Simulation summary

When orthorhombic CsY2F7 [Cmmm] is calculated with r²SCAN, the ΔE_f is -4.23 eV atom⁻¹.
We ran PET-OMat-S (machine-learned potential) on hexagonal Ti6NiS2 [P-62m] and found that its ΔE_f is -0.77 eV atom⁻¹.